First-principles data

Calculations on Ru₂NiCu [R3̄m, No. 166] with PET-OMat-S (machine-learned potential) yield a bulk modulus of 218 GPa.
Calculations on Hg₃SSeBr₂ [C2, No. 5] with MACE-MPA-0 (machine-learned potential) yield a bulk modulus of 25 GPa.
Calculations on MnFe₂Co [P4mm, No. 99] with MACE-MPA-0 (machine-learned potential) yield a bulk modulus of 158 GPa.
With r2SCAN, we obtain for TaNbP₂ [Imm2, No. 44] a bulk modulus of 204 GPa.
With PBEsol, we obtain for Na2TaNbO6 [P4/mmm] a bulk modulus of 201 GPa.
With r2SCAN, we obtain for Ti₃NbC₄ [Pm3̄m, No. 221] a bulk modulus of 278 GPa.
With PBEsol, we obtain for Li₃Cl₂Br [I4/mmm, No. 139] a bulk modulus of 33 GPa.
Calculations on Ag₃Al₄ [I4/mmm, No. 139] with PBEsol yield a bulk modulus of 100 GPa.
Calculations on RbKSn₂O₃ [R3̄m, No. 166] with PBE yield a bulk modulus of 26 GPa.
Calculations on Ba₂ScTaO₆ [Amm2, No. 38] with PBE yield a bulk modulus of 118 GPa.
Calculations on Li₃TlTeSe₂ [P4/mmm, No. 123] with PBEsol yield a bulk modulus of 36 GPa.
With CHGNet 0.3.0 (machine-learned potential), we obtain for TaNbV₂O₈ [P1̄, No. 2] a bulk modulus of 177 GPa.
With PBEsol+D3(BJ)-ATM, we obtain for ZnHgTe₂ [P4̄m2, No. 115] a bulk modulus of 51 GPa.
With PW91, we obtain for zinc-blende SiGe a bulk modulus of 75 GPa.
Calculations on BaSrTiSnO₆ [Pmmm, No. 47] with PBE yield a bulk modulus of 152 GPa.
With SevenNet-0 (machine-learned potential), we obtain for Y₂InGaAl₂N₆ [P1, No. 1] a bulk modulus of 143 GPa.
With LDA, we obtain for ScAlN₂ [P4/mmm, No. 123] a bulk modulus of 239 GPa.
With PBEsol, we obtain for BaSr₃Cl₈ [Pm3̄m, No. 221] a bulk modulus of 37 GPa.
Calculations on In₂AlAs₂Sb [Imm2, No. 44] with PBE yield a bulk modulus of 50 GPa.
Calculations on TiMoN₂ [P6̄m2, No. 187] with PBE yield a bulk modulus of 308 GPa.
Calculations on Mo2Re [Fmmm] with PET-OMat-S (machine-learned potential) yield a bulk modulus of 277 GPa.
Calculations on Ti₂Ta₃Nb₂C₇ [R3m, No. 160] with MACE-MPA-0 (machine-learned potential) yield a bulk modulus of 326 GPa.
With MACE-MPA-0 (machine-learned potential), we obtain for Ti₃CN₂ [P3̄m1, No. 164] a bulk modulus of 274 GPa.
Calculations on LiI₃O₈ [P4̄, No. 81] with SevenNet-0 (machine-learned potential) yield a bulk modulus of 19 GPa.